Calculated properties

* barium carbodiimide (BaCN$_{2}$) (R$\bar{3}$m): PET-OMAD-S (machine-learned potential) volume 20.0 Å³ per atom